First-principles data

Q: What does DFT-r2SCAN give for NbBaTlO4 (P212121)?
A: The magnetic moment is 0.00 Bohr magnetons per atom.

Task: estimate the optB86b-vdW result for 2H-NbS2.
Answer: magnetic moment 0.00 Bohr magnetons per atom

Task: estimate the r²SCAN+rVV10 result for Tl2Hg2ZnS4 (Ibam).
Answer: crystal density 7.54 g/cc, energy relative to the most stable decomposition products 28 meV atom⁻¹ and cohesion energy 2.68 eV per atom

Q: What does r²SCAN+rVV10 give for La2SF4 (R-3m)?
A: The computed energy gap is 3.95 eV.

Q: What does r²SCAN with the coupling to phonons give for In6AgSe7 (R-3)?
A: The r2SCAN Sommerfeld coefficient is 18.22 mJ/(mol K²).

Q: What does DFT-r2SCAN give for the (021) facet of C49 TiSi2 (Cmcm)?
A: The surface energy γ is 1.63 J/m^2.

Task: estimate the DFT-HSE06 result for Os2ThP2 (Pnma).
Answer: computed energy gap 0.62 eV

Task: estimate the r²SCAN+rVV10 result for Cu2Te (Fm-3m).
Answer: cell volume per atom 18.8 Å³/atom

Q: What does DFT-r2SCAN give for Tl2Sb2O9P2 (C2/c)?
A: The crystal density is 5.09 g/cc and the cohesion energy is 4.58 eV per atom.

Q: What does Boltzmann equation in r²SCAN give for zircon-type YAsO4 (I41/amd) (temperature: 300)?
A: The average lattice thermal conductivity at 300 K from the Boltzmann transport equation with r2SCAN is 13.31 W/m-K, the 300 K lattice thermal conductivity (LTC) in the lowest-κ direction from r2SCAN Boltzmann transport calculations is 11.05 W/m-K, the κL anisotropy (max/min) at 300 K from the r²SCAN phonon BTE is 1.61, the ⟨Γ/ω⟩ (phonon BTE, r2SCAN, 300 K) is 1.23 % and the r2SCAN BTE coherent share of κ_lat at 300 K is 3.32 %.

Task: estimate the r²SCAN with independent particles and HSE06's gap, where absorption reaches 1 per μm result for W5Te2Se2S6 (P-6).
Answer: photon energy at which the absorption coefficient reaches 1 μm⁻¹ 1.20 eV

Q: What does phonons alone in r²SCAN, at 300 K give for TcMoB4 (Pmmn) (spin-orbit: if heavy)?
A: The intrinsic (phonon-limited) resistivity ρe-ph at T = 300 K (r²SCAN plus SOC correction, if any) is 10.95 μΩ-cm and the conduction-electron mean free path at 300 K calculated with r2SCAN plus any correction for spin-orbit interaction is 12.7 nm.

Task: estimate the DFT-r2SCAN result for ordered Cd0.25Zn0.75MnS2 (Cmm2).
Answer: magnetic moment 0.00 Bohr magnetons per atom

Task: estimate the r²SCAN, with independent particles result for Al2Ni4MnGe (R-3m).
Answer: extinction coefficient k of the film at 193 nm 2.32, thin-film refractive index (n) at λ = 193 nm 2.01 and thickness for OD 3 at 193 nm 45 nm

Q: What does perturbation theory (r²SCAN) give for AgCuSc2Te4 (P3m1) (temperature: 900, bands: hse06, carriers: electrons, doping: 19)?
A: The high-frequency dielectric constant used as input to AMSET is 11.6.

Task: estimate the a photodiode's simulation (drift-diffusion, with HSE06's gap and AMSET on r²SCAN's bands) result for Hf3O3N2 (Cmcm) (wavelength: 248, thickness: 2000, diameter: 50, bias: 3, gap: HSE06, bands: semilocal).
Answer: photodiode f_3dB 2.86 GHz, quantum efficiency η at λ = 248 nm 100 %, product of 3 dB bandwidth and QE 2.86 GHz and saturation photocurrent per unit area 321.3 A/cm²

Task: estimate the r²SCAN+rVV10 result for Sn2SrP2 (R-3m).
Answer: shear elastic modulus 38 GPa and Young's modulus E 91 GPa

Q: What does DFT-r2SCAN give for Ca2Lu2TaN5 (C2)?
A: The shear elastic modulus is 112 GPa and the Young's modulus E is 266 GPa.

Task: estimate the DFT-r2SCAN result for LiIn2GaF6 (Fm-3m).
Answer: magnetic moment 0.00 Bohr magnetons per atom

Task: estimate the r²SCAN+rVV10 result for W2OsTe4 (C2/m).
Answer: formation enthalpy 0.28 eV per atom

Q: What does DFT-HSE06 give for Ru4MoNb3Li3Ge4 (R3m)?
A: The computed Eg (direct) is 1.52 eV, the crystal density is 8.39 g/cc and the energy relative to the most stable decomposition products is -8 meV atom⁻¹.

Q: What does revTPSS give for AlFe2 (P-3m1)?
A: The formation enthalpy is -0.22 eV per atom.

Task: estimate the DFT-r2SCAN result for Bi2SrO4 (C2/m).
Answer: crystal density 7.11 g/cc and cohesion energy 4.39 eV per atom
In experiments on it, the density is 7.392 g/cm³ (from XRD lattice parameters).

Task: estimate the DFT-PBEsol result for Mo11Zn5Na6N22 (P3m1) (wavelength: 633, thickness: 10).
Answer: lowest of the three principal plasma energies 0.01 eV, intermediate-to-maximum principal plasma frequency ratio 1, reflectance R at λ = 633 nm 34 %, plasmonic quality factor −ε1/ε2 at 633 nm 0.00, L* 66 and red–green coordinate a* 1

Q: What does r²SCANh give for Cs2Hf2Ge3Ta2O16 (Cmm2)?
A: The static dielectric constant κ is 7.0.

Q: What does r²SCAN+rVV10 give for Mo8Hg3Se16 (R3m)?
A: The crystal density is 7.26 g/cc, the energy relative to the most stable decomposition products is 22 meV atom⁻¹ and the cohesion energy is 4.11 eV per atom.

Q: What does the Bethe-Salpeter equation (on r²SCAN's bands) give for BaCa6Mg3Sn2Si6O24 (P-3) (gap: G0W0)?
A: The Bethe-Salpeter binding energy Eb of the first singlet exciton is 0.880 eV, the total oscillator strength per unit volume of the lowest-energy bright exciton is 4.34 per nm³, the oscillator strength of the first bright exciton along its strongest polarization direction is 6.5 per nm³ and the singlet–triplet energy gap ΔEST is 1149.7 meV.

Q: What does perturbation theory (r²SCAN) give for SnPdS (P213) (temperature: 600, bands: hse06, carriers: holes, doping: 19)?
A: The high-frequency dielectric constant used as input to AMSET is 27.4.

Task: estimate the r²SCAN+rVV10 result for Er5Si3 (P63/mcm).
Answer: maximum Drude plasma frequency 1.95 eV and plasma frequency anisotropy ωp,max/ωp,mid 1.0

Q: What does r²SCAN+rVV10 give for SrSe3 (Pca21)?
A: The shear elastic modulus is 13 GPa and the Young's modulus E is 34 GPa.

Task: estimate the DFT-r2SCAN result for PbO (P4/nmm).
Answer: magnetic moment 0.00 Bohr magnetons per atom

Q: What does DFT-r2SCAN give for Zn3CaO4 (Pmn21)?
A: The crystal density is 4.80 g/cc, the energy relative to the most stable decomposition products is 43 meV atom⁻¹ and the cohesion energy is 4.22 eV per atom.